Computed values

At the rev-vdW-DF2 level, Al(CH2CHCH2)(N(CH3)2)2(ads) on IrAl(110) with Al/Ir surface termination shows a shortest Al-Ir distance (adsorbate Al, surface Ir) of 2.43 Å, a shortest bond from adsorbate Al to surface Al of 2.90 Å, a shortest C-Ir distance (adsorbate C, surface Ir) of 2.30 Å, a shortest N-Al distance (adsorbate N, surface Al) of 2.07 Å, a maximum C–C bond distance in the adsorbate of 1.44 Å and an Al–C bond distance in the adsorbate of 2.08 Å.